First-principles data

HfZr5C6 [C2/m] by HSE06 hybrid DFT => theoretical E_gap 0.00 eV